Simulation summary

Crystal, Symmetry, Functional, Energy above hull (E_hull) [meV atom⁻¹], Cohesive energy Ec [eV/atom], Crystallographic density Dx [g/cc]
monoclinic Cs₂KNaH₄, P2/m, r2SCAN meta-GGA, 66, 1.79, 2.79